Simulation summary

[B1WC] As2Zn (I4122): computed E_g = 1.10 eV; vs measured: As2Zn (P21/c): band gap 0.92 eV
[PBEsol] Cr2Nb (I41/amd): computed E_g = 0.00 eV
[HSE06] CdP2Si (Pna21): computed E_g = 2.34 eV; vs measured: CdP2Si (I-42d): band gap 2.1 eV (single crystal)
[HISS] In3Ni2Sr (P6/mmm): computed E_g = 0.00 eV